DFT results

[a mean-field microkinetic model on rev-vdW-DF2 (worse than guessing on published processes)] thermal ALD of Ru on Ru(0001) from Ru(C6H6)(tmm), then O2, then NH3, doses: 10 Pa for 2 s then 100 Pa for 10 s then 100 Pa for 10 s, with 5 s purges, tmm: trimethylenemethane (remark: this model missed its lab check; the model has no sink for the precursor's carbon, so any that stays limits growth; no growth of Ru, with solid RuO2 favoured; that may be false, as this functional puts deposition too far uphill; the lack of growth may be false, as a ligand can't leave in the model): net Ru growth per cycle (100 °C) = 0.00 atoms/nm²
[r²SCAN+rVV10] Pca2_1 ZrO₂:(Al,Ce) with 6.25% Al and 3.12% Ce on the cation sublattice and 1.56% charge-compensating V_O on the O sublattice, stress-free, one quasi-random Zr29Al2CeO63 cell: effective coordination number of Al = 5.7, mean bond length of Al = 1.957 Å, effective coordination number of Zr = 6.5, mean bond length of Zr = 2.137 Å, effective coordination number of Ce = 5.8, mean bond length of Ce = 2.244 Å